## Heusler Au2TiIn
DFT-r2SCAN results
position of the strongest Raman peak: 80 cm-1

## orthorhombic-I HfO2 in Pbca
DFT-r2SCAN results
position of the strongest Raman peak: 363 cm-1
percent area of the most intense Raman band: 22
Raman efficiency (strongest line): 110 ×10⁻⁹ per cm per sr
total Raman scattering efficiency: 510 ×10⁻⁹ per cm per sr
orientationally averaged clamped-ion permittivity: 4.73
observed: HfO2 (phase not stated): electronic permittivity 4 (from refractive index squared)

## Hg3Te2Cl2 in I213
r²SCAN+rVV10 and r²SCAN results
position of the strongest Raman peak: 142 cm-1
percent area of the most intense Raman band: 38
Raman efficiency (strongest line): 8700 ×10⁻⁹ per cm per sr
total Raman scattering efficiency: 23000 ×10⁻⁹ per cm per sr
orientationally averaged clamped-ion permittivity: 6.83

## GeAsSe in C2/m
r²SCAN+rVV10 and r²SCAN results
position of the strongest Raman peak: 207 cm-1
percent area of the most intense Raman band: 38
Raman efficiency (strongest line): 23000 ×10⁻⁹ per cm per sr
total Raman scattering efficiency: 61000 ×10⁻⁹ per cm per sr
orientationally averaged clamped-ion permittivity: 10.56

## Sr2BiIn3O8 in R3m
DFT-r2SCAN results
position of the strongest Raman peak: 312 cm-1
percent area of the most intense Raman band: 22
Raman efficiency (strongest line): 200 ×10⁻⁹ per cm per sr
total Raman scattering efficiency: 900 ×10⁻⁹ per cm per sr
orientationally averaged clamped-ion permittivity: 4.14

## La2Be2GeO7 in P-421m
DFT-r2SCAN results
position of the strongest Raman peak: 802 cm-1
percent area of the most intense Raman band: 28
Raman efficiency (strongest line): 66 ×10⁻⁹ per cm per sr
total Raman scattering efficiency: 240 ×10⁻⁹ per cm per sr
orientationally averaged clamped-ion permittivity: 3.66

## Ag2GeSe2S in Cmc21
r²SCAN+rVV10 and r²SCAN results
position of the strongest Raman peak: 249 cm-1
percent area of the most intense Raman band: 55
Raman efficiency (strongest line): 22000 ×10⁻⁹ per cm per sr
total Raman scattering efficiency: 39000 ×10⁻⁹ per cm per sr
orientationally averaged clamped-ion permittivity: 8.58

## RbBaTaS4 in Pnma
r²SCAN+rVV10 and r²SCAN results
position of the strongest Raman peak: 469 cm-1
percent area of the most intense Raman band: 33
Raman efficiency (strongest line): 760 ×10⁻⁹ per cm per sr
total Raman scattering efficiency: 2300 ×10⁻⁹ per cm per sr
orientationally averaged clamped-ion permittivity: 4.40